With DFT-PBE, we obtain for Ta₂Si(101) (space group I4/mcm) (5.9 Å film) a density of states within about 0.2 eV of the Fermi level of 0.900 states/eV per atom. Calculations on TiTa2Al9 (space group C2/m) with r2SCAN+rVV10 yield a density of states within about 0.4 eV of the Fermi level of 0.249 states/eV per atom. Calculations on LaCrAsS (space group P4/nmm) with DFT-PBEsol yield a lattice constant a of 4.529 Å and a lattice constant c of 8.504 Å. Calculations on beta-NaFeO2-type ZnGeN₂(100) (8.3 Å film) with DFT-PBE yield an ionization potential of 5.5 eV.